First-principles data

DFT-r2SCAN predicts that Sc2B3C in #25 has a reflectance (λ = 450 nm) of 40 %, a reflectance (λ = 550 nm) of 39 %, a reflectance (λ = 633 nm) of 37 % and a reflectance (λ = 650 nm) of 36 %. DFT-r2SCAN predicts that Ba5LaIn6 in #71 has a reflectance (λ = 450 nm) of 55 %, a reflectance (λ = 550 nm) of 59 %, a reflectance (λ = 633 nm) of 59 % and a reflectance (λ = 650 nm) of 60 %. DFT-r2SCAN gives Mg7Pd2Zn2 in C2/m a reflectance (λ = 450 nm) of 72 %, a reflectance (λ = 550 nm) of 74 %, a reflectance (λ = 633 nm) of 75 % and a reflectance (λ = 650 nm) of 75 %. r²SCAN+rVV10 gives La2C in Cmce a reflectance (λ = 450 nm) of 49 %, a reflectance (λ = 550 nm) of 46 %, a reflectance (λ = 633 nm) of 45 % and a reflectance (λ = 650 nm) of 44 %. r²SCAN+rVV10 gives C3N in #65 a reflectance (λ = 450 nm) of 15 %, a reflectance (λ = 550 nm) of 16 %, a reflectance (λ = 633 nm) of 16 % and a reflectance (λ = 650 nm) of 16 %. DFT-r2SCAN gives Ta4Nb3Rh in #123 a reflectance (λ = 450 nm) of 50 %, a reflectance (λ = 550 nm) of 60 %, a reflectance (λ = 633 nm) of 67 % and a reflectance (λ = 650 nm) of 68 %. r²SCAN+rVV10 predicts that CaPdSb2 in #63 has a reflectance (λ = 450 nm) of 42 %, a reflectance (λ = 550 nm) of 47 %, a reflectance (λ = 633 nm) of 52 % and a reflectance (λ = 650 nm) of 52 %. DFT-r2SCAN gives PdAu6Al2 in #12 a reflectance (λ = 450 nm) of 53 %, a reflectance (λ = 550 nm) of 61 %, a reflectance (λ = 633 nm) of 69 % and a reflectance (λ = 650 nm) of 70 %. DFT-r2SCAN predicts that Mg3Rh4Si in #166 has a reflectance (λ = 450 nm) of 48 %, a reflectance (λ = 550 nm) of 52 %, a reflectance (λ = 633 nm) of 56 % and a reflectance (λ = 650 nm) of 56 %. r²SCAN+rVV10 predicts that AuIBr in P-1 has a reflectance (λ = 450 nm) of 18 %, a reflectance (λ = 550 nm) of 29 %, a reflectance (λ = 633 nm) of 28 % and a reflectance (λ = 650 nm) of 28 %. DFT-r2SCAN gives CaBe2Ge2-type YIr2Si2 a reflectance (λ = 450 nm) of 44 %, a reflectance (λ = 550 nm) of 49 %, a reflectance (λ = 633 nm) of 53 % and a reflectance (λ = 650 nm) of 53 %. DFT-r2SCAN gives Mg3Ni4Sn2 in #164 a reflectance (λ = 450 nm) of 45 %, a reflectance (λ = 550 nm) of 49 %, a reflectance (λ = 633 nm) of 44 % and a reflectance (λ = 650 nm) of 43 %. DFT-r2SCAN predicts that Sc3Mg2Zr in #123 has a reflectance (λ = 450 nm) of 54 %, a reflectance (λ = 550 nm) of 53 %, a reflectance (λ = 633 nm) of 58 % and a reflectance (λ = 650 nm) of 59 %. DFT-r2SCAN gives KH2C10O8S4 in #2 a reflectance (λ = 450 nm) of 14 %, a reflectance (λ = 550 nm) of 16 %, a reflectance (λ = 633 nm) of 13 % and a reflectance (λ = 650 nm) of 12 %. DFT-r2SCAN gives V3Zn2N in P4132 a reflectance (λ = 450 nm) of 53 %, a reflectance (λ = 550 nm) of 52 %, a reflectance (λ = 633 nm) of 56 % and a reflectance (λ = 650 nm) of 57 %. DFT-r2SCAN predicts that PrPt5 in #191 has a reflectance (λ = 450 nm) of 59 %, a reflectance (λ = 550 nm) of 67 %, a reflectance (λ = 633 nm) of 64 % and a reflectance (λ = 650 nm) of 64 %. r²SCAN+rVV10 gives CaPdBi in #216 a reflectance (λ = 450 nm) of 38 %, a reflectance (λ = 550 nm) of 24 %, a reflectance (λ = 633 nm) of 11 % and a reflectance (λ = 650 nm) of 10 %. DFT-r2SCAN predicts that Sc2Ni3Al in #194 has a reflectance (λ = 450 nm) of 56 %, a reflectance (λ = 550 nm) of 61 %, a reflectance (λ = 633 nm) of 62 % and a reflectance (λ = 650 nm) of 61 %. DFT-r2SCAN gives YAu8In2 in C2/m a reflectance (λ = 450 nm) of 65 %, a reflectance (λ = 550 nm) of 73 %, a reflectance (λ = 633 nm) of 76 % and a reflectance (λ = 650 nm) of 76 %. DFT-r2SCAN gives NbCoAl in #189 a reflectance (λ = 450 nm) of 59 %, a reflectance (λ = 550 nm) of 57 %, a reflectance (λ = 633 nm) of 58 % and a reflectance (λ = 650 nm) of 59 %. DFT-r2SCAN predicts that NiSnAs in Pmn21 has a reflectance (λ = 450 nm) of 59 %, a reflectance (λ = 550 nm) of 60 %, a reflectance (λ = 633 nm) of 61 % and a reflectance (λ = 650 nm) of 60 %. DFT-r2SCAN gives ZrPdCuZn in #216 a reflectance (λ = 450 nm) of 39 %, a reflectance (λ = 550 nm) of 39 %, a reflectance (λ = 633 nm) of 38 % and a reflectance (λ = 650 nm) of 42 %. DFT-r2SCAN predicts that Sc5IrPt2 in #55 has a reflectance (λ = 450 nm) of 40 %, a reflectance (λ = 550 nm) of 48 %, a reflectance (λ = 633 nm) of 52 % and a reflectance (λ = 650 nm) of 53 %. DFT-r2SCAN predicts that W2CrMn3 in #166 has a reflectance (λ = 450 nm) of 58 %, a reflectance (λ = 550 nm) of 58 %, a reflectance (λ = 633 nm) of 60 % and a reflectance (λ = 650 nm) of 59 %.